DFT results

SnZrS₃Se (Imm2), neutral S on the Se site, 24-atom supercell
functional: r²SCAN
theoretical widest gap near the Fermi level: 0.368 eV
theoretical gap between filled and empty levels: 0.368 eV

In5Al2PAs6 (Imm2), neutral As vacancy (site 1 of 6), 28-atom cell, from the pure elements
functional: HSE
remark: doubtful: it includes the strain energy of another functional's geometry
formation energy: 4.11 eV

AlAg₂BaSe₄ (I222)
functional: GGA-PBEsol
bulk modulus: 48 GPa

Zn₂Cu₄Si₂S₆TeSe (Pm)
functional: optB88-vdW
remark: doubtful: it includes the strain energy of another functional's geometry
energy of mixing from Cu2ZnSiS3Te and Cu2ZnSiS3Se in the Cc structure: 0.014 meV/atom

Mo₅NbTiTa (Fmm2)
functional: MS0
density of states within about 0.4 eV of the Fermi level: 0.734 states/eV per atom

Al₃RhCa₂ (P6₃/mmc), neutral Al on the Rh site, pure-element reservoirs, 36-atom supercell
functional: GGA-PBEsol
formation energy: 1.28 eV

MoNb₅ (P4/mmm), (110) surface, 4.6 Å slab
functional: HISS
remark: doubtful: it includes the strain energy of another functional's geometry
surface energy: 2.61 J/m2

CuRh₄ (I4/m)
functional: MACE-MPA-0 (machine-learned potential)
volume: 13.7 Å³/atom

Sn₂Co (I4/mcm), Rh at the Co position, substitution level 1/8
functional: GGA-PBEsol
substitution energy: -0.92 eV

GaTi₄GeN₂ (P6̄m2), (112̄0) surface, 4.5 Å slab
functional: GGA-PBEsol
work function: 3.47 eV

Ag₂Au₉Mn (P4/mmm)
functional: r²SCAN
remark: not the ground state
density of states within about 0.4 eV of the Fermi level: 0.307 states/eV per atom
spin polarisation near the Fermi level: -11.50 %
largest spin moment on one atom: 4.473 μB

Bi₂ScS₄Br (C2/m), neutral S on the Br site, 48-atom supercell
functional: r²SCAN
remark: doubtful: two programs disagree under PBEsol
largest spin moment on one atom: 0.838 μB

AlCo₂YC (Cmcm), (100) surface, 5.7 Å slab
functional: HSE
theoretical band gap: 0.00 eV

Ce₂Si₇ (Cmmm), In at the Si position (4-fold site), substitution level 1/28
functional: HSEsol
density of states within about 0.4 eV of the Fermi level: 0.566 states/eV per atom

Cs3GaF6 (R-3), (11-20) surface, 10.1 Å film
functional: r²SCAN
remark: doubtful: the cells may differ in a second way, such as a distortion that only some of them made, so their differences needn't come from the stated change
ionization energy: 7.58 eV

Fe3B (Pnma), (010) surface, 16.3 Å film
functional: GAM
remark: doubtful: it includes the strain energy of another functional's geometry
surface energy: 3.08 J/m2

NiInSn (F-43m)
functional: GGA-PBEsol
remark: doubtful: the k-mesh, or the interpolation on it, may be too coarse
bulk modulus: 96 GPa

SnCaAs₂O₈ (C2/m), neutral O vacancy (site 3 of 3), pure-element reservoirs, 48-atom supercell
functional: r²SCAN
formation energy: 3.19 eV

AuAgK₂S₂ (C2/m), (010) surface, 9.5 Å slab
functional: PET-OMat-S+D3(BJ) (machine-learned potential)
surface energy: 0.33 J/m2

Cs5CuSb2 (R-3m)
functional: HSE
formation energy: -0.41 eV/atom

TaNb2Ge2 (P4/mbm), (100) surface, 10.2 Å film
functional: HSEsol
theoretical band gap: 0.00 eV

CaSb (R3m), (11-20) surface, 7.2 Å film
functional: HISS
remark: doubtful: it includes the strain energy of another functional's geometry
surface energy: 0.77 J/m2

SnZr₃N (Cmcm)
functional: vdW-DF2
theoretical band gap: 0.00 eV

Ti3Zn2N (P4132), neutral Zn vacancy, 24-atom cell
functional: HSE
density of states within about 0.4 eV of the Fermi level: 0.668 states/eV per atom